Calculated properties

DFT-r2SCAN predicts that cubic LaAu3Sc4O12 in Im-3 has an elastic stiffness C11 of 313 GPa, an elastic stiffness C12 of 126 GPa and an elastic stiffness C44 of 89.6 GPa.
DFT-r2SCAN predicts that triclinic Ni7Cu4Zn in P-1 has an elastic stiffness C24 of 1.3 GPa, an elastic stiffness C25 of -35.2 GPa, an elastic stiffness C26 of -0.4 GPa, an elastic stiffness C34 of -0.3 GPa, an elastic stiffness C35 of 2.2 GPa and an elastic stiffness C36 of 0.2 GPa.
r²SCAN+rVV10 predicts that monoclinic In3SnS6 in P21/m (remark: elastically unstable) has an elastic stiffness C46 of -2.2 GPa.
r²SCAN+U predicts that BiVO(PO4) in P-1 has an elastic stiffness C44 of 40.5 GPa, an elastic stiffness C55 of 50.3 GPa, an elastic stiffness C66 of 40.9 GPa, an elastic stiffness C14 of 9.8 GPa, an elastic stiffness C15 of 3.6 GPa and an elastic stiffness C16 of 20.1 GPa.
r²SCAN+U gives MnV3O8 in C2 an elastic stiffness C11 of 18.1 GPa, an elastic stiffness C12 of 4.1 GPa, an elastic stiffness C13 of -2.6 GPa, an elastic stiffness C22 of 15.3 GPa, an elastic stiffness C23 of -2.2 GPa and an elastic stiffness C33 of 8.0 GPa.
r²SCAN+rVV10 predicts that monoclinic CsAgTeS3 in P21/c has an elastic stiffness C44 of 13.8 GPa, an elastic stiffness C55 of 12.0 GPa, an elastic stiffness C66 of 13.1 GPa, an elastic stiffness C15 of -5.5 GPa, an elastic stiffness C25 of 1.0 GPa and an elastic stiffness C35 of 2.7 GPa.
DFT-r2SCAN predicts that orthorhombic Ta5Rh in Cmmm has an elastic stiffness C44 of 95.5 GPa, an elastic stiffness C55 of 59.7 GPa and an elastic stiffness C66 of 86.1 GPa.
DFT-r2SCAN predicts that monoclinic CoV2S4 in C2/m has an elastic stiffness C11 of 140 GPa, an elastic stiffness C12 of 30.2 GPa, an elastic stiffness C13 of 43.3 GPa, an elastic stiffness C22 of 169 GPa, an elastic stiffness C23 of 58.2 GPa and an elastic stiffness C33 of 159 GPa.
DFT-r2SCAN gives Ti8Bi2Te in C2/m an elastic stiffness C46 of 11.8 GPa.
DFT-r2SCAN gives triclinic Ca2Bi2O5 in P-1 an elastic stiffness C45 of 0.6 GPa, an elastic stiffness C46 of 1.4 GPa and an elastic stiffness C56 of 3.8 GPa.
r²SCAN+rVV10 predicts that Rb3TeF in Pm-3m has an elastic stiffness C11 of 46.5 GPa, an elastic stiffness C12 of 10.5 GPa and an elastic stiffness C44 of 12.0 GPa.
DFT-r2SCAN gives triclinic Mn13Fe2 in P-1 an elastic stiffness C45 of -15.3 GPa, an elastic stiffness C46 of -3.6 GPa and an elastic stiffness C56 of 4.6 GPa.